crystal	case	method	ground-state partial charge on Mo from Bader analysis [e]	net Bader charge of the core-ionized molybdenum atom, core-hole charge included [e]	Bader electrons gained by the adsorbate upon core-hole creation (overestimates the charge transfer)
clean (101)-oriented anatase-type TiO2 surface	Mo atom (bonded to 6 C) of intact adsorbed Mo(CO)6, adsorbed at a surface density of 0.86 × 10¹⁴ per cm²	r2SCAN on r2SCAN+rVV10 geometries	1.40	1.12	0.07